Calculated properties

product-side complex on the gas-phase ligand-exchange pathway from Co(CH2CHCH2)(CO)3 + Si2H6 to CoH(CO)3 + CH2CHCH2SiH2SiH3, calculated as a singlet | r2SCAN-D4//ωB97X-D3(BJ) (remark: not checked against measurements) | enthalpy relative to the separated reactants at 298 K: -13.7 kJ/mol